Calculated properties

formula	system	functional	remark	nearest-neighbour distance from the molecule's Mo to inhibitor S [Å]	z-position of the precursor Mo relative to the top heavy atom of the undisturbed layer [Å]	net molecular charge in the adsorbed state (Bader partitioning) [e]
amorphous Al₂O₃ with 7.2 OH per 100 Å² of surface	MoO2Cl2 adsorbed on a full inhibitor layer of CF3C2H4SH (bound by CF3C2H4SH + OH* → C3H4SF3* + H2O; 2.7 per nm²), less one molecule per cell,, 1.11 nm² cell	r2SCAN+rVV10	one patch of a glass that a learned potential made; the slab has a lower form	2.68	-3.0	-0.28